Simulation summary

[ωB97X-D3(BJ)] gaseous VO(OEt)3, name: triethoxooxovanadium: stockholder (Hirshfeld) charge on V = 0.60 e, charge from Hirshfeld population analysis on the lone O bound to the central V = -0.31 e, Hirshfeld charge on each ethoxo ligand = -0.10 e